rhombohedral WNbMo<sub>3</sub> (R3m, no. 160) was studied in PBEsol, where its lowest optical phonon frequency at Γ (imaginary shown as negative) equals 173.9 cm⁻¹, its ρ<sub>ab</sub> (phonon-limited, 300 K) equals 5.169 uOhm cm, its phonon-limited electrical resistivity ρ<sub>c</sub> at 300 K equals 4.560 uOhm cm, its electron-phonon coupling constant λ equals 0.264 and its 300 K electron mean free path equals 17.23 nm.

Within PBEsol, tetragonal perovskite SRO (I4/mcm, no. 140) (-2% uniaxial strain along [001]) (remark: doubtful) is found to have a lowest optical phonon frequency at Γ (imaginary shown as negative) of -66.73 cm⁻¹.

Within PET-OMAD-S (machine-learned potential), triclinic LuMoO<sub>4</sub>Br (P-1, no. 2) (+1.6% uniaxial strain along [001], other dimensions held) is found to have a lowest optical phonon frequency at Γ (imaginary shown as negative) of 49.32 cm⁻¹.

Within PBEsol, tetragonal La<sub>2</sub>InAl (P4/mmm, no. 123) is found to have a lowest optical phonon frequency at Γ (imaginary shown as negative) of 81.14 cm⁻¹.

trigonal Al<sub>2</sub>PAs (P3m1, no. 156) (+2.4% biaxial strain in the (0001) plane, other dimensions held) was studied in r²SCAN, where its lowest optical phonon frequency at Γ (imaginary shown as negative) equals 97.70 cm⁻¹.

MgCd2AsClI2 (Pm) was studied in PBEsol, where its lowest optical phonon frequency at Γ (imaginary shown as negative) equals 25.27 cm⁻¹.

Within HSE06, tetragonal Sc<sub>2</sub>AgSi<sub>2</sub> (P4/mbm, no. 127) is found to have a lowest optical phonon frequency at Γ (imaginary shown as negative) of 78.45 cm⁻¹.

Ta2BeCo3 (R-3m) (on the lattice of Ta2BeNb3) was studied in PBEsol, where its lowest optical phonon frequency at Γ (imaginary shown as negative) equals 27.69 cm⁻¹.